DFT results

RPBE run on Al at the Σ3 [1-10] symmetric tilt grain boundary with (111) boundary plane in bcc W, solute concentration per unit boundary area: 1.44 nm⁻² (remark: the same calculation in r2SCAN missed its lab check) finished: strongest-binding-site segregation energy, relative to the most stable site in bulk W (negative if bound) = -0.33 eV